Calculated properties

| compound | space group | method | incompressibility [GPa] |
|---|---|---|---|
| SnRb2H6 | P-3m1, No. 164 | DFT-HSE06 | 15 |
| Mg3Zn3Se5Te | P3m1, No. 156 | DFT-PBEsol | 52 |
| AuPtSr2N | P4/mmm, No. 123 | DFT-PBEsol | 76 |
| InSiP | R3m, No. 160 | PET-OMAD-S (machine-learned potential) | 70 |
| Sc2GaN3 | Immm | DFT-PBEsol | 213 |
| NiIrLa | Imma, No. 74 | DFT-PBEsol | 156 |
| TlAuMg4 | I422, No. 97 | DFT-PBEsol | 50 |
| AlAuInCa | Cmc2_1, No. 36 | PET-OMat-S (machine-learned potential) | 58 |
| Pd2VTa | P4mm, No. 99 | PET-MAD-S 1.6 (machine-learned potential) | 190 |
| Ag2MgSc3 | P4/mmm, No. 123 | PET-MAD-S 1.6 (machine-learned potential) | 63 |
| In2ZnSc | P4/mmm, No. 123 | DFT-PBEsol | 76 |
| Zr2Au2GaAl | P-6m2 | DFT-PBEsol | 138 |